OSG (SiCOH) with a Si-CH$_2$-Si to Si-O-Si ratio of 1:3 (Si$_{32}$C$_{16}$O$_{48}$H$_{32}$ cell), reaction Si-O + H2S → Si-SH + H-O of one molecule with one Si-O bond, at one 1.63 Å bond picked for a low transition state, with the attacked Si bonded to 3 O and 1 C, and the leaving O to 2 Si at an angle of 138° to the bond
functional: r2SCAN+rVV10
remark: the glass is a bond-switching model
ZPE correction to the energy of the reactant complex (relative to the isolated molecule and pristine glass): 0.06 eV
ZPVE contribution to the reaction energy ΔE$_r$ (w.r.t. the gas-phase reactant and guest-free glass): 0.14 eV